{"formula": "lead cadmium telluride (PbCdTe2)", "sg": "R-3m", "case": "substitutional Sb on the Pb site, 1 in 7", "xc": "DFT-r2SCAN", "DOS within ~0.4 eV of E_F [states/eV per atom]": 0.143}